Computed values

Task: estimate the r²SCAN result for a neutral Mg-on-Cd antisite defect in monoclinic CdMgTe2 (C2/m, monoclinic) (supercell of 48 atoms) (remark: doubtful: the average over energy may be far from the value at the Fermi level itself, and can even change the other way).
Answer: average DOS within approximately ±0.4 eV of the Fermi level 0.229 states/eV per atom

Task: estimate the GGA-PBEsol result for a neutral missing Cu atom (next to 6 Al and 4 Cu) in monoclinic Al4Cu5Co (C2/m, monoclinic) (supercell of 30 atoms).
Answer: average DOS within approximately ±0.4 eV of the Fermi level 0.530 states/eV per atom, spin polarization near EF -16.57 %, cell spin magnetic moment 1.895 Bohr magnetons and max. atomic spin moment ms 0.622 Bohr magnetons

Q: What does N12 give for Ti3MoCo2 (P4/mmm)?
A: The average DOS within approximately ±0.4 eV of the Fermi level is 0.961 states/eV per atom.

Task: estimate the r²SCAN result for Cd replacing Mg (site 3 of 3) in orthorhombic GaIn6Mg5 (Immm, orthorhombic) (x_Cd = 10%).
Answer: average DOS within approximately ±0.4 eV of the Fermi level 0.360 states/eV per atom

Q: What does HSE give for a neutral missing C atom (next to 6 Mo) in trigonal Ga2Mo3VC2 (P3m1, trigonal) (supercell of 32 atoms)?
A: The average DOS within approximately ±0.4 eV of the Fermi level is 0.394 states/eV per atom.

Task: estimate the rVV10 result for Hf2TiS2Se4 (P-3m1) (remark: doubtful: the average over energy may be far from the value at the Fermi level itself, and can even change the other way).
Answer: average DOS within approximately ±0.4 eV of the Fermi level 0.305 states/eV per atom

Task: estimate the GGA-PBEsol result for a neutral missing Cr atom in tetragonal AgCrY2C (P4/mmm, tetragonal) (supercell of 30 atoms).
Answer: average DOS within approximately ±0.4 eV of the Fermi level 0.626 states/eV per atom, spin polarization near EF -12.61 %, cell spin magnetic moment 9.337 Bohr magnetons and max. atomic spin moment ms 1.997 Bohr magnetons

Q: What does vdW-DF3-opt2 give for a neutral missing La atom (next to 2 O) in tetragonal In2La4O (I4/mmm, tetragonal) (supercell of 35 atoms)?
A: The average DOS within approximately ±0.4 eV of the Fermi level is 0.973 states/eV per atom.

Q: What does GGA-PBEsol give for hexagonal Ga3Ru2Mg3 (P-62m, hexagonal)?
A: The average DOS within approximately ±0.4 eV of the Fermi level is 0.480 states/eV per atom.

Q: What does r2SCAN+SOC give for tetragonal Ru2Ca2O7 (I41/amd, tetragonal)?
A: The average DOS within approximately ±0.4 eV of the Fermi level is 0.689 states/eV per atom.

Q: What does r2SCAN+rVV10 give for a neutral missing O atom (site 1 of 2) in tetragonal Fe2Ba3O5Te (P4/mmm, tetragonal) (supercell of 33 atoms) (remark: not the ground state)?
A: The average DOS within approximately ±0.4 eV of the Fermi level is 0.272 states/eV per atom, the spin polarization near EF is -38.53 %, the cell spin magnetic moment is 25.26 Bohr magnetons and the max. atomic spin moment ms is 3.693 Bohr magnetons.

Task: estimate the r2SCAN+rVV10 result for Si replacing Al (next to 3 C) in rhombohedral Al8C3N4 (R-3m, rhombohedral) (x_Si = 12.5%).
Answer: average DOS within approximately ±0.4 eV of the Fermi level 0.121 states/eV per atom

Q: What does DFT-LDA give for Ge replacing Sb (5-fold site) in tetragonal USb2 (P4/nmm, tetragonal) (sublattice concentration 1/16)?
A: The average DOS within approximately ±0.4 eV of the Fermi level is 2.211 states/eV per atom, the spin polarization near EF is 2.56 %, the cell spin magnetic moment is 0.609 Bohr magnetons and the max. atomic spin moment ms is 1.654 Bohr magnetons.

Task: estimate the HSE result for Ru replacing In (site 1 of 4) in orthorhombic In8P7As (Pmmm, orthorhombic) (sublattice concentration 1/16).
Answer: average DOS within approximately ±0.4 eV of the Fermi level 0.290 states/eV per atom

Q: What does r²SCAN give for a neutral missing Ti atom (next to 3 C) in rhombohedral Al2Ti5CN2 (R-3m, rhombohedral) (supercell of 40 atoms)?
A: The average DOS within approximately ±0.4 eV of the Fermi level is 0.539 states/eV per atom.

Q: What does HSE give for Li replacing Mg in orthorhombic Pt3Mg (Cmmm, orthorhombic) (sublattice concentration 1/8)?
A: The average DOS within approximately ±0.4 eV of the Fermi level is 0.545 states/eV per atom.

Q: What does HSE give for orthorhombic MoZrN2 (Pnma, orthorhombic)?
A: The average DOS within approximately ±0.4 eV of the Fermi level is 0.220 states/eV per atom.

Task: estimate the DFT-LDA result for Ca replacing Pd in CoPdO2 delafossite (sublattice concentration 1/7).
Answer: average DOS within approximately ±0.4 eV of the Fermi level 0.422 states/eV per atom

Q: What does r²SCAN give for Sc replacing Ge in A15 Nb3Ge (x_Sc = 6.25%)?
A: The average DOS within approximately ±0.4 eV of the Fermi level is 0.979 states/eV per atom.

Q: What does HISS give for Te substituting for Se (site 2 of 2) in Ba4Se2IBr (P2/m) (1 in 8)?
A: The average DOS within approximately ±0.4 eV of the Fermi level is 0.414 states/eV per atom.

Task: estimate the DFT-LDA result for a neutral Ge vacancy (next to 3 Si and 1 Sn) in SnSi2Ge3 (P21) (24-atom cell).
Answer: average DOS within approximately ±0.4 eV of the Fermi level 0.214 states/eV per atom

Q: What does r2SCAN+SOC give for kagome metal V3KSb5?
A: The average DOS within approximately ±0.4 eV of the Fermi level is 0.569 states/eV per atom.

Q: What does r2SCAN+D3(BJ) give for Bi replacing Se (site 4 of 4) in trigonal Pt3TeSSe4 (P3m1, trigonal) (sublattice concentration 1/16)?
A: The average DOS within approximately ±0.4 eV of the Fermi level is 0.255 states/eV per atom.

Q: What does r²SCAN give for tetragonal Ga2ZnMgBa (I-4m2, tetragonal)?
A: The average DOS within approximately ±0.4 eV of the Fermi level is 0.448 states/eV per atom.

Q: What does SOGGA give for a neutral N interstitial defect in tetragonal Al2Ga2Yb (I4/mmm, tetragonal) (supercell of 25 atoms) (remark: doubtful)?
A: The average DOS within approximately ±0.4 eV of the Fermi level is 0.279 states/eV per atom.

Task: estimate the GGA-PBEsol result for a neutral H interstitial defect in rhombohedral La2AsTe (R-3m, rhombohedral) (supercell of 28 atoms).
Answer: average DOS within approximately ±0.4 eV of the Fermi level 0.379 states/eV per atom

Q: What does rVV10 give for Sn substituting for Se (site 4 of 4) in NbSe2 (P-6m2) (1 in 24)?
A: The average DOS within approximately ±0.4 eV of the Fermi level is 0.730 states/eV per atom.

Task: estimate the TM result for monoclinic Au2In3Sb5 (C2/m, monoclinic).
Answer: average DOS within approximately ±0.4 eV of the Fermi level 0.529 states/eV per atom

Q: What does BEEF-vdW give for δ-Ni2Al3?
A: The average DOS within approximately ±0.4 eV of the Fermi level is 0.299 states/eV per atom.

Task: estimate the HSE result for trigonal In9Zr2 (P-3, trigonal).
Answer: average DOS within approximately ±0.4 eV of the Fermi level 0.371 states/eV per atom

Q: What does r2SCAN+rVV10 give for Ba3ScPb2O9 (P-3m1)?
A: The average DOS within approximately ±0.4 eV of the Fermi level is 0.669 states/eV per atom.

Task: estimate the r²SCAN result for the neutral N self-interstitial in trigonal Ti4ZrHfN6 (P3m1, trigonal) (supercell of 48 atoms).
Answer: average DOS within approximately ±0.4 eV of the Fermi level 0.367 states/eV per atom